{"compound": "CdMgS4Zn2", "space_group": "P3m1, no. 156", "system": "neutral Mg vacancy (VMg), supercell size: 32 atoms", "method": "LDA", "remark": "doubtful: the moment doesn't fit the electron count, so bands are partly filled on this k-mesh", "net spin magnetisation per cell [μB]": 1.378, "maximum site-projected spin moment [μB]": 0.165}
{"compound": "Fe2O3 (0001)", "space_group": "R-3c, no. 167", "system": "film 6.6 angstroms in thickness", "method": "AM05", "DOS within ~0.2 eV of EF [states/eV per atom]": 0.801, "DOS spin polarization near EF [%]": -95.83, "maximum site-projected spin moment [μB]": 3.504}
{"compound": "Sc3In2N5", "space_group": "C2/m", "method": "SevenNet-l3i5 (machine-learned potential)", "bulk modulus [GPa]": 181}
{"compound": "Rb2S", "system": "(111)-oriented film, ≈9-Å-thick layer", "method": "r2SCAN", "ionization energy [eV]": 2.98}
{"compound": "GaAl4", "system": "(001) film, about 12 Å thick ({311} on the underlying cubic axes)", "method": "PBEsol", "vacuum work function [eV]": 4.13}
{"compound": "AlB5N6", "space_group": "P31m, no. 157", "system": "neutral N vacancy (VN) (site 1 of 3), supercell size: 36 atoms", "method": "PBE", "net spin magnetisation per cell [μB]": 1, "maximum site-projected spin moment [μB]": 0.118}
{"compound": "CdTe", "system": "(110)-oriented film, ~9 Å thick, outermost Te replaced by Se", "method": "PBE", "ionization energy [eV]": 5.38}
{"compound": "O7Tl4V2", "space_group": "P-3m1, no. 164", "method": "HSE03", "calculated energy band gap [eV]": 3.24}